r²SCAN gives PtSi(110)/Si(111) contact with In dopant atoms on interfacial Si sites (sheet concentration of 1.3×10¹⁴ atoms/cm²) (remark: an idealized interface; this method failed its lab check) a Schottky barrier height for electrons of 0.45 eV and a φ$_B$,p of 0.32 eV.